Calculated properties

Calculations on triclinic CuTaVO6 (P1) with TASK (remark: not the ground state) yield a total magnetic moment per atom of 0.11 μB per atom. With hybrid DFT (HSE06), we obtain for hexagonal Y3Pd2In3 (P-62m) (-0.8% biaxial strain in the (0001) plane) an electronic DOS in a window of about ±0.2 eV centered on the Fermi energy of 0.493 states/eV per atom, an E(ε) − E(0) of 0.979 meV/atom and an average in-plane stress (σxx + σyy)/2 (tensile > 0) of -1.050 GPa.